non-spin-polarized r²SCAN+rVV10//rev-vdW-DF2 gives the reaction Al(MeCp)Cl2* → AlCl2* + (MeCp)* on D023-ZrAl3(110) (remark: the same calculation in rev-vdW-DF2 missed its lab check; these minima needn't be the lowest) a forward activation energy from the local minimum immediately preceding the transition state of 0.117 eV and an E_TS − E(local minimum just after the TS) of 0.081 eV.